compound; space group; case; method; electron affinity [eV]
Hf7O16Zr(0 0 1); P-1; top layer 2 O, then HfZr, from the bulk band edges; HSE06 hybrid DFT; 1.99
F5RhZn(1 1 -1); C2/c; top layer half a plane of Rh, then F, from the bulk band edges; r2SCAN meta-GGA; 5.93